DFT results

At the DFT (LDA) level, the (101) surface of Tl2SeBr6 in I4/m (d_slab = 5.9 Å) shows an EA of 4.96 eV.

At the DFT-r2SCAN level, the (100) surface of AgGa2AsSe2 in I-4m2 (4.0 Å film) shows an EA of 4.18 eV.